DFT results

| formula | symmetry | method | largest atomic moment [μB] | magnetisation [T] | size of the spin polarisation at Fermi level [%] | lead of parallel spins over the best other order [meV per magnetic atom] |
|---|---|---|---|---|---|---|
| CrB | Cmcm | DFT (r2SCAN) | 0.60 | 0.00 | 0.00 | -8.1 |